Simulation summary

formula; space group; system; method; net spin moment [μ_B/atom]
FeCoB; Pbcm; (010) surface, 10.1 Å film; GGA-PBE; 1.07